DFT results

Within LDA, Zn3CdSSe2Te [P1] (-0.8% uniaxial strain along [001]) is found to have a computed direct band gap of 0.800 eV.
Cs2PoCl6 [Fm-3m] was studied in HISS, where its computed E_gap equals 4.5 eV.
Cd₆SSe₂Te₃ [P3m1] was studied in PBEsol (remark: without LO-TO splitting), where its top zone-centre optical mode equals 268 1/cm.
SrMgIn₂Zn₂ [P3̄m1] (cell parameters taken from SrMgAg₂Zn₂) was studied in HSE06, where its electronic DOS in a window of about ±0.2 eV centered on the Fermi energy equals 0.293 states/eV per atom.
GdMnFeSi₂ [I4̄m2] was studied in PBEsol+SOC, where its electronic DOS in a window of about ±0.4 eV centered on the Fermi energy equals 0.710 states/eV per atom, its max. atomic spin moment m_s equals 6.747 Bohr magnetons and its maximum absolute m_orb over all atomic sites equals 0.037 Bohr magnetons.
Within PBEsol, C54 TiSi₂ [Fddd] is found to have a total EPC strength λ of 0.268 and an average distance an electron travels between collisions at room temperature of 12.54 nm.
Within PET-MAD-S 1.6 (machine-learned potential), SnPbAuCl₇ [P1] is found to have a cell volume per atom of 28 A^3/atom.
Zr₄Cd [I4/mmm] was studied in MACE-MPA-0 (machine-learned potential), where its cell volume per atom equals 23 A^3/atom.
Within r2SCAN, La₄O [Pm3̄m] ((110) biaxial strain, ε_∥ = -2.4%, ε_⊥ = 0) is found to have a computed E_gap of 0.0 eV.
Cu2Ag5 [C2/m] (on the lattice of Pt2Ag5) was studied in PET-OMat-S (machine-learned potential) (remark: without LO-TO splitting), where its top zone-centre optical mode equals 148 1/cm.
Within BEEF-vdW, RuO₄ [C2/c] is found to have a min. optical phonon freq. at Γ (imag. as negative) of 35.83 1/cm.
Pd₃Se₂ [R32] (at 7.5 gigapascals) was studied in PBEsol+SOC, where its electronic DOS in a window of about ±0.2 eV centered on the Fermi energy equals 0.343 states/eV per atom.